Calculated properties

## NbV4Pt5 (space group P4/mmm), Fe substituting for Pt (Fe(Pt)) (site 3 of 3), 20% Fe
DFT-r2SCAN results
lattice constant a: 2.714 Å
lattice constant c: 18.96 Å
mean distance from the doped site to its 12 nearest neighbours: 2.553 Å
change in volume per atom: -3.267 %

## Be3Mn4Si3O12Se (space group P-43n)
PBEsol+DMFT results
remark: not the ground state
largest lasting moment of a d shell in the paramagnet: 4.862 μB
largest instantaneous moment of a d shell: 4.876 μB